Crystal  Space group  Case  Functional  Result
HgPtSeTe  P4/mmm  -  PET-OMAD-S (machine-learned potential)  elastic stiffness coefficient c44 12.18 GPa; νH 0.386
AgCo4InS8  F-43m  at 4 GPa  mBJ  theoretical band-gap energy 1.29 eV
Ni3Pt intermetallic  Pm-3m  constrained to the Ni3Fe lattice  DFT-PBE  electronic DOS in a window of about ±0.2 eV centered on the Fermi energy 1.547 states/eV per atom; spin polarisation in the vicinity of the Fermi level -59.75 %; isotropic shear modulus μ (Hill approximation) 124.7 GPa; isotropic Young's modulus in the Voigt–Reuss–Hill (VRH) scheme 331.1 GPa; elastic stiffness coefficient c11 418.3 GPa; elastic stiffness coefficient c12 270.8 GPa
HgCd3S2Te2  P3m1  -  Stillinger-Weber (force field)  isotropic shear modulus μ (Hill approximation) 23.20 GPa; isotropic Young's modulus in the Voigt–Reuss–Hill (VRH) scheme 60.29 GPa; elastic stiffness coefficient c11 79.72 GPa; elastic stiffness coefficient c12 35.34 GPa; elastic stiffness coefficient c13 32.66 GPa; elastic stiffness coefficient c33 90.16 GPa